Computed values

In$_{7}$P$_{5}$As$_{2}$ in R3m; PET-OMAD-S (machine-learned potential); E$_{f}$: -0.2 eV atom⁻¹
YLuTa$_{2}$O$_{8}$ in P2; r2SCAN; E$_{f}$: -3.6 eV atom⁻¹
VW$_{2}$MoSi$_{8}$ in P2/m; r2SCAN; E$_{f}$: -0.4 eV atom⁻¹
ordered Mg$_{0.5}$Hg$_{1.5}$PbS$_{3}$ in P4/mmm; PBE; E$_{f}$: -0.3 eV atom⁻¹